| Compound | Space group | Functional | Result |
|---|---|---|---|
| BaPd3Sn2 | P6mm | DFT-r2SCAN | nearest neighbours (Pd–Sn) 2.70 Å; nearest neighbours (Ba–Pd) 3.31 Å |
| AgAs2 | No. 14 | DFT-r2SCAN | nearest neighbours (As–As) 2.44 Å; nearest neighbours (Ag–As) 2.58 Å |
| ordered Mg0.5Zn2.5Ti2 | No. 123 | DFT-r2SCAN | nearest neighbours (Ti–Zn) 2.76 Å; nearest neighbours (Mg–Zn) 2.83 Å |
| SrPtCd | No. 62 | DFT-r2SCAN | nearest neighbours (Pt–Cd) 2.84 Å; nearest neighbours (Sr–Pt) 3.19 Å |
| C14H20O4 | No. 2 | r²SCAN+rVV10 | nearest neighbours (H–O) 0.98 Å; nearest neighbours (C–H) 1.09 Å; nearest neighbours (C–O) 1.22 Å; nearest neighbours (C–C) 1.52 Å |
| MnRuAs | Pnma | DFT-r2SCAN | nearest neighbours (Ru–As) 2.39 Å; nearest neighbours (Mn–As) 2.72 Å |
| Pu2SeF4 | No. 166 | DFT-r2SCAN | nearest neighbours (Pu–F) 2.39 Å; nearest neighbours (Pu–Se) 3.13 Å |
| Sr3TiGe2O9 | No. 164 | DFT-r2SCAN | nearest neighbours (Ge–O) 1.89 Å; nearest neighbours (Ti–O) 1.95 Å; nearest neighbours (Sr–O) 2.70 Å |
| Sr2Ir2InSi | P4mm | DFT-r2SCAN | nearest neighbours (Ir–Si) 2.40 Å; nearest neighbours (Ir–In) 2.72 Å; nearest neighbours (Sr–Ir) 3.16 Å; nearest neighbours (Sr–In) 3.21 Å |
| Tl4PuCl7 | No. 12 | r²SCAN+rVV10 | nearest neighbours (Pu–Cl) 2.67 Å; nearest neighbours (Tl–Cl) 2.79 Å |
| GeV(BO3)2 | No. 148 | r²SCAN+U | nearest neighbours (B–O) 1.38 Å; nearest neighbours (Ge–O) 1.90 Å; nearest neighbours (V–O) 2.17 Å |
| Rb2YbCdAs2 | No. 115 | r²SCAN+rVV10 | nearest neighbours (Cd–As) 2.85 Å; nearest neighbours (Yb–As) 2.85 Å; nearest neighbours (Rb–As) 3.62 Å |